{"formula": "dication [Cu(NH₃)₂(H₂O)₄]²⁺ in water", "case": "octahedral, spin multiplicity 2", "xc": "B3LYP-D4/C-PCM with no outer waters", "length of the Cu–ammine bond [Å]": 1.989, "shortest Cu–O(aqua) bond length [Å]": 2.219, "longest Cu–water bond distance [Å]": 2.278}